We ran r²SCAN on Cr1 O4 Tl1 (Pnma, #62) and found that its mean Bader charge on thallium atoms is 1.36 e, its mean Bader charge on chromium atoms is 2.19 e and its mean Bader charge on oxygen atoms is -0.89 e. When C2H8CaO6P2 (C2/c, #15) is calculated with r2SCAN+rVV10, the B/G ratio is 1.64, the compressional wave velocity is 4.34 km/s, the transverse sound velocity is 2.51 km/s, the average elastic wave velocity vm is 2.79 km/s, the Debye temperature (ΘD) is 386 K and the minimum lattice thermal conductivity is 1.1 W/m·K. When Cu6 Li1 Rh1 (P-6m2, #187) is calculated with r²SCAN, the optical absorption per unit volume of a small spherical particle in water between 400 and 700 nm is 16 μm²/μm³ and the optical absorption per unit volume of a small spherical particle in water between 700 and 1350 nm is 4.6 μm²/μm³. We ran HSE06 on Rb4PrAc3O8 (R-3m) (remark: 4f levels left out) and found that its calculated band-gap energy (incl. SOC) is 4.05 eV.